Q: What does r²SCAN+rVV10 and r²SCAN give for ordered CdTe₀.₅Se₀.₅ (#115) (remark: signs depend on the cell's orientation)?
A: The piezoelectric charge coefficient d15 is 7.4 pC/N and the piezoelectric charge coefficient d31 is 3.4 pC/N.

Q: What does r2SCAN give for BaSi₄O₉ (#188) (remark: signs depend on the cell's orientation)?
A: The piezoelectric charge coefficient d22 is 0.0 pC/N.